rhombohedral In₁₃Cs₃As₁₀ in R3m, No. 160 by r²SCAN+rVV10 → shear modulus μ 26 GPa, tensile modulus 66 GPa